Computed values

| crystal | symmetry | case | method | surface energy σ [J m⁻²] |
|---|---|---|---|---|
| Sm3InC (221) | Pm-3m | - | DFT (r2SCAN) | 1.28 |
| Mg4Te3Se | I-42m | (114) surface | r²SCAN+rVV10 | 0.67 |
| YNi4Si (110) | Cmmm | non-spin-polarized | DFT (r2SCAN) | 1.97 |
| La2SbH3 (01-11) | P-3m1 | - | DFT (r2SCAN) | 0.56 |
| Mg2RhGe2 (001) | C2/m | - | DFT (r2SCAN) | 0.95 |
| filled beta-Mn-type Mo3Pt2N (221) | - | - | DFT (r2SCAN) | 2.57 |
| MgZnSn (111) | F-43m | - | DFT (r2SCAN) | 0.86 |
| Ge3Se4 | P212121 | (010) surface | r²SCAN+rVV10 | 0.25 |